Computed values

We ran B2GP-PLYP-D3(BJ)//ωB97X-D3(BJ) on FeBr₂⁻ formation by electron attachment to gas-phase FeOBr₂ with loss of a neutral oxygen atom (remark: not checked against measurements; spin-contaminated) and found that its thermochemical threshold at 0 K is -0.71 eV.

When the gas-phase dissociation B(vinyl)Cl2 → BCl2 + C2H3 is calculated with PBE0-D3(BJ)//ωB97X-D3(BJ) (remark: not checked against measurements), the bond strength (BDE, 0 K) is 4.85 eV.

We ran r²SCAN on an In atom (neighbours O at 2.01, 2.03, 2.07 and 2.10 Å; nearest metal Ga at 3.30 Å; 4.75 Å from the defect) at an O vacancy holding one H (charge 0; as H on metal; the missing O was bonded to 2 In and 1 Ga; nearest metals Ga at 1.7 Å, In at 2.7 Å, Zn at 3.3 Å, Ga at 3.3 Å and In at 3.4 Å) in a-InGaZnO₄ at a low density of 4.75 g/cm³ (remark: not checked against measurements; a learned potential made the glass; this method's Ga and In couplings were 30 to 70% too small in two measured radicals; the isotropic part lacks core polarization) and found that its isotropic part of the ¹¹⁵In hyperfine tensor is 62.4 MHz, its ¹¹⁵In hyperfine interaction along the principal axis of weakest coupling is 61.5 MHz, its ¹¹⁵In hyperfine coupling tensor principal component (intermediate in magnitude) is 62.0 MHz and its ¹¹⁵In HFCC (largest-magnitude principal component) is 63.6 MHz.

We ran r2SCAN ΔSCF on the complex formed by an interstitial H atom and an interstitial H atom (Hᵢ–Hᵢ) in anatase (TiO₂) (charge +2, atom: Ti with 6 O at 1.90 to 2.20 Å, 2.6 Å from the defect) (remark: such values missed their lab check, which had only other elements) and found that its Ti 2p binding energy shift with respect to the pristine bulk is 0.21 eV, its initial-state Ti 2p binding-energy shift with respect to the pristine crystal is 0.20 eV and its final-state contribution to the Ti 2p core-level shift relative to the perfect crystal is 0.01 eV.

When an O atom (neighbours Zn at 1.91 Å (which has 4 O), Zn at 2.00 Å (4 O), Zn at 2.01 Å (4 O), Zn at 2.05 Å (4 O)) in a-InZnO (In:Zn = 1:5) (defect-free, quenched sample 2) is calculated with r2SCAN ΔSCF (remark: not checked against measurements; a learned potential made the glass), the O 1s binding energy relative to the average for oxygen in the defect-free film is -0.21 eV.

When the gas-phase dissociative electron attachment e⁻ + Ti(NCO)(OMe)3 → Ti(OMe)3⁻ + NCO is calculated with ωB97M-V//ωB97X-D3(BJ) (remark: not checked against measurements), the thermochemical threshold at 0 K is 4.15 eV.

When the reaction O-H* + Ru(dmpd)2 → O-Ru(dmpd)* + Hdmpd (Ru(dmpd)2 = bis(2,4-dimethylpentadienyl)ruthenium) on amorphous WO3 with 4.1 OH per nm² (a model of tungsten's native oxide) (1.46 nm² cell) is calculated with HSE06-D3(BJ)//r2SCAN+rVV10 (remark: r2SCAN+rVV10 missed its lab check on barriers; a lower path may exist; one patch of a glass that a learned potential made; the saddle may be that of another motion), the reaction barrier from the adsorbed state is 0.29 eV and the E_TS relative to the separated reactants is -0.95 eV.

We ran HSE06 on r2SCAN geometries on an O atom (neighbours Ga at 1.85 Å (which has 4 O), Ga at 1.86 Å (4 O), Ga at 1.99 Å (4 O); 3.24 Å from the defect) at an O vacancy holding two H (charge +1; as one H on metal and a hydroxyl; the missing O was bonded to 3 Ga; nearest metals Ga at 1.9 Å, Ga at 1.9 Å, Ga at 2.5 Å, Ga at 3.3 Å and Ga at 3.5 Å) in amorphous Ga2O3 (remark: a learned potential made the glass; this form is never the stable one in HSE06) and found that its spin-up minus spin-down s-electron count in the atomic PAW sphere is 0.017 electrons and its p spin population ρ_p inside the atom's PAW sphere is 0.058 electrons.

We ran CCSD(T)//ωB97X-D3(BJ) on the gas-phase dissociation Zn(SiH3) → Zn + SiH3 (remark: not checked against measurements) and found that its bond strength (BDE, 0 K) is 0.57 eV.

When gaseous ZnMe(nPr) (name: methyl(propyl)zinc) is calculated with r2SCAN-D4//ωB97X-D3(BJ) (remark: not checked against measurements), the adiabatic IP is 8.12 eV.

We ran r2SCAN on r2SCAN+rVV10 geometries on a free-standing (011) film of 8 cation layers cut from polar orthorhombic (Pca21) Hf0.5Zr0.5O2 (polar axis c, Hf and Zr in alternate planes, with 2 H2O taken up on each face per 37 Å² cell) (remark: the same calculation in r2SCAN+rVV10 missed its lab check; includes the effect of the field from its faces' net charge; it may have no barrier to the lower form; rough, as the bare film leaves this phase; only metastable) and found that its binding energy per adsorbed H₂O relative to the pristine film (negative for favorable binding) is -1.202 eV.

We ran ωB97X-D3(BJ) on gaseous SbOCl3⁺ (doublet, cation of: trichlorooxoantimony) and found that its R_Sb–O is 1.924 Å, its central atom–ligand distance d(Sb–Cl) is 2.217 Å, its minimum bond angle θ(Cl–Sb–Cl) is 110 degrees, its widest Cl–Sb–Cl angle is 112 degrees, its smallest Cl–Sb–O bond angle is 104 degrees and its maximum bond angle θ(Cl-Sb-O) is 109 degrees.